Calculations on an isolated sheet of Hf3Ti2S5Se5 (Cm, monoclinic) (1 layer) with r2SCAN (remark: doubtful: it includes the strain energy of another functional's geometry) yield a ΔE_f of -1.54 eV per atom.

With PET-MAD-S 1.6+D3(BJ) (machine-learned potential), we obtain for ZnAs2F12 (P-1, triclinic) a ΔE_f of -2.36 eV per atom.

Calculations on MgMnGe (P4/nmm, tetragonal) with MACE-MPA-0 (machine-learned potential) yield a ΔE_f of -0.20 eV per atom.

With SCAN+rVV10, we obtain for Al2InGaTeSe3 (Pm, monoclinic) (remark: doubtful: it includes the strain energy of another functional's geometry) a ΔE_f of -0.60 eV per atom.